Calculations on the (100) facet of monoclinic WTiSiGe3 in C2, No. 5 (8.4 Å thick) with r²SCAN+SOC yield a WF of 4.57 eV.